First-principles data

## InGaZnO4 (amorphous), In atom (bonded to 6 O; 2.66 Å from the defect) at interstitial H (charge +1; as a hydroxyl; nearest metals Zn at 2.4 Å, Zn at 2.5 Å, Zn at 2.5 Å, In at 2.7 Å and Ga at 2.9 Å)
r2SCAN meta-GGA results
remark: such values missed their lab check, which had only other elements; a learned potential made the glass
C_Q(¹¹⁵In): -234 MHz
quadrupolar asymmetry: 0.13